LC-ωPBE-D3(BJ)/SMD//B3LYP-D4 with no outer waters gives the ligand exchange [TaO(OH)3(H2O)2] + C5H8O2 → [Ta(C5H7O2)(OH)4] + 2 H2O in water (ligand, in any protonation state: acetylacetonate) (remark: not checked against measurements, and ωB97M-V/SMD's mean absolute error on binding constants is 8.1 log units) a log10 equilibrium constant (25 °C) of 7.5.
r2SCAN+rVV10 gives GaCl3 adsorbed on the hydroxylated α-Al2O3 (0001) surface (15.3 bridging OH nm⁻²) (molecular adsorbate, areal density 0.73 nm⁻²) a length of the shortest adsorbate-to-surface Ga-O bond of 1.91 angstrom, a smallest H-acceptor separation among surface-donated O-H···Cl hydrogen bonds of 2.20 angstrom and a largest Ga-Cl bond length change upon adsorption of 0.086 angstrom.
HISS predicts that N on O's site in amorphous InGaZnO4 (at an O site originally bonded to Zn at 1.91 Å, In at 2.09 Å, In at 2.18 Å, In at 2.27 Å) (remark: a learned potential made the glass; not checked against measurements, and a related check on crystals missed; a single hole may be bound too weakly; one site in one model) has a (+1/0) CTL below the CBM of 2.35 eV, a (0/-1) CTL below the CBM of 1.55 eV, a (+1/0) CTL above the VBM of 1.21 eV and a (0/-1) CTL above the VBM of 2.00 eV.
PBEsol ΔSCF on r2SCAN+rVV10 geometries predicts that a Hf atom (in HfI3; bonded to 3 I, and to 4 N of the surface) of the adsorbed product of the step N-H* + HfI4 → N-HfI3* + HI on β-Si3N4 (0001) with surface densities of 6.0 nm⁻² for NH2 and 6.0 nm⁻² for NH (at a coverage of 0.67/nm²) (remark: not checked against measurements; the product may have lower forms; less sure for a transition metal in a compound) has a ΔBE(Hf 4f7/2) vs. gas-phase HfI4 (reference Hf bonded to 4 I) of -3.15 eV.
ωB97M-V/SMD//B3LYP-D4 gives Si-F hydrolysis of Si(SiH3)3-F by H2O (halogen-etched Si cluster model, aqueous) (associative pathway in pure water, 6 extra explicit H2O) (remark: this method missed its lab check) a ΔG‡(25 °C, largest rise from reactants or any earlier minimum) of 62.3 kJ/mol and a base-10 logarithm of the per-bond Eyring rate (s⁻¹) in neat water at 25 °C of 1.9.
PBE0-D3(BJ)//ωB97X-D3(BJ) predicts that the gas-phase abstraction Ru(cymene)(chd) + H → Ru(cyclo[C(C(CH3)2)CHCHC(CH3)CHCH])(chd) + H2 (chd: 1,3-cyclohexadiene, cymene: p-cymene) (remark: the same calculation in ωB97M-V missed its lab check on transition metals' reaction enthalpies) has a ΔH_rxn at 298 K of -66.7 kJ/mol.
r²SCAN gives Mn at the Mo(110)/α-Al2O3(0001) coincidence interface with Al-terminated α-Al2O3 (energetically preferred site, 0.77 nm² of interface per solute atom, 11:4 surface cells matched at 7.1°, mismatch strain of 2.4% and -3.9% taken up by Al2O3) (remark: an idealized interface, with no sites tried inside the Al2O3) a minimum Mn-O distance from the solute of 1.98 angstrom, a minimum Mn-Mo distance from the solute of 2.51 angstrom, a minimum Mn-Al distance from the solute of 2.62 angstrom, a Bader charge of the Mn solute of 0.43 e, a Hirshfeld magnetic moment of the Mn solute of 3.64 μ_B and a Voronoi polyhedral volume of the Mn solute atom of 14.0 Å3.
HISS gives Ir_Si in alpha-quartz SiO2 (space group P3221) (net spin moment: 2 μB for charge -3, 1 μB for charge -4) (remark: the spin is unsure; an unsure charge correction; such values missed their lab check) a vertical photoionization energy for electron emission from charge state -4 of 1.73 eV and a vertical transition energy for radiative hole capture, initial charge state -4 of 7.24 eV.